Simulation summary

LaRh6Sb4 (space group No. 187) (partner: MgO(001)) was studied in r2SCAN, where its work of adhesion to MgO(001) by r2SCAN equals 0.33 J/m² and its wetting ratio with MgO(001) by r2SCAN equals 0.12.